When rhombohedral AlZn₃ScO₆ [R3m] is calculated with LDA, the hole effective mass mh* harmonically averaged over directions is 1.080 m₀. We ran mBEEF on monoclinic PbHf₂KO₆ [C2/c] (remark: doubtful: it includes the strain energy of another functional's geometry) and found that its formation energy from the elements is -2.75 eV atom⁻¹. When monoclinic CuAg₂NiO₄ [P2/m] (biaxially strained by -0.5% in the (001) plane) is calculated with PBEsol, the magnetic moment is 0.10 μ_B/atom. When RbCdBiBr6 [P312] is calculated with HSE06, the compression modulus is 12 GPa. When monoclinic ordered ZrS₀.₈Se₁.₂ [C2/m] is calculated with r2SCAN+D3(BJ), the hole effective mass mh* harmonically averaged over directions is 0.417 m₀. We ran r2SCAN on hexagonal Mg₂NbZr₃C₂ [P6̄m2] and found that its calculated bandgap is 0.00 eV. We ran PET-OMAD-S (machine-learned potential) on orthorhombic In₃Al₃P₂N₃Sb [Pmm2] (remark: without LO-TO splitting) and found that its ω_max(Γ) is 569 1/cm. When NpSb2 [Cmce] is calculated with HSE06, the magnetic moment is 1.27 μ_B/atom. When cubic Cu₁₂FeDy [Fm3̄c] is calculated with PBE, the formation energy from the elements is -0.01 eV atom⁻¹. We ran r2SCAN on cubic SnCr₄S₈ [F4̄3m] (magnetic configuration: parallel) and found that its magnetic moment is 0.92 μ_B/atom. When trigonal Hg₂Cd₂SSe₃ [P3m1] is calculated with r2SCAN, the Hill-averaged shear modulus GH is 14.10 GPa, the modulus of elasticity (Hill average) is 38.83 GPa, the C11 is 72.43 GPa, the C12 is 45.96 GPa, the C13 is 37.90 GPa and the C33 is 83.48 GPa. We ran r2SCAN on tetragonal Sn₄CuPt₃Ba₂ [P4̄m2] (+3% strain applied along the [001] axis) and found that its V/N is 24.3 Å³ per atom. When orthorhombic SnBr₂ [Pnma] (-3% strain applied along the [001] axis) is calculated with r2SCAN+rVV10, the V/N is 31.0 Å³ per atom. When rhombohedral RhRuSr₈O₁₂ [R3̄] is calculated with r2SCAN, the formation energy from the elements is -2.61 eV atom⁻¹. We ran PET-MAD-S 1.6 (machine-learned potential) on tetragonal Pt₄Mo [I4/m] and found that its compression modulus is 246 GPa. We ran r2SCAN on Rh6CuNiGa8 [I4/mmm] (remark: doubtful: it includes the strain energy of another functional's geometry) and found that its formation energy from the elements is -0.58 eV atom⁻¹. We ran PBEsol on trigonal AgRh₃Ir₂ [P3m1] (under uniaxial strain of +1.5% in the [0001] direction, other dimensions fixed) and found that its calculated bandgap is 0.00 eV. When rhombohedral Pt₉ScMg₂ [R3̄m] is calculated with MACE-MPA-0 (machine-learned potential), the Hill-averaged shear modulus GH is 27.20 GPa, the modulus of elasticity (Hill average) is 77.52 GPa, the C11 is 252.7 GPa, the C12 is 143.9 GPa, the C13 is 117.3 GPa and the C33 is 292.2 GPa. We ran PET-OMat-S (machine-learned potential) on orthorhombic Pt₇PdW₂Mo₂ [Pmm2] and found that its V/N is 15.4 Å³ per atom. When rhombohedral Si₆H₁₂N₃OP [R3m] is calculated with r2SCAN+rVV10, the V/N is 12.3 Å³ per atom. We ran r2SCAN+D3(BJ) on NbWS3Se [P3m1] and found that its C33 is 58.81 GPa, its C44 is 10.88 GPa and its Poisson's ratio from the Hill-averaged bulk and shear moduli is 0.259. When hexagonal Ti [P6/mmm] is calculated with HSE12s (remark: doubtful: the average over energy may be far from the value at the Fermi level itself, and can even change the other way), the DOS near EF (about ±0.2 eV) is 0.491 states/eV per atom. When cubic AlNbF₃ [Pm3̄m] is calculated with rev-vdW-DF2, the DOS near EF (about ±0.2 eV) is 1.279 states/eV per atom. We ran r2SCAN on rhombohedral AlGa₄PN₆ [R3] and found that its compression modulus is 180 GPa. We ran WC on Mg2GeO4 [Fd-3m] and found that its calculated bandgap is 3.39 eV. Experimentally, Mg2GeO4 (spinel, Fd-3m) has an optical gap of 5.1 eV (film, spectroscopic ellipsometry). We ran rev-vdW-DF2 on PbS2O8 [C2/m] (remark: doubtful) and found that its hole effective mass mh* harmonically averaged over directions is 4.980 m₀. We ran PBEsol+SOC on tetragonal Au₄TaMg₃ [P4/mmm] and found that its DOS near EF (about ±0.2 eV) is 0.398 states/eV per atom. We ran HSE06 on orthorhombic SnCs₂BrCl₃I₂ [Aem2] and found that its theoretical density is 3.810 g/cm³, its average distance from each atom to its closest neighbor is 2.891 Å, its a is 11.27 Å, its unit-cell parameter b is 11.30 Å and its length of lattice vector c is 11.29 Å. We ran LDA on trigonal PtSnS₃Te [P3m1] and found that its DOS near EF (about ±0.2 eV) is 0.354 states/eV per atom. When PdCuO2 [R-3m] is calculated with RPA@r2SCAN, the formation energy from the elements is -0.43 eV atom⁻¹. We ran PBEsol on MgRuCo2C [P4/mmm] (+1.5% biaxial strain in the (001) plane) and found that its V/N is 11.6 Å³ per atom. When orthorhombic Ga₄InP₄Sb [Imm2] (biaxially strained by +1% in the (001) plane) is calculated with r2SCAN, the calculated bandgap is 0.49 eV.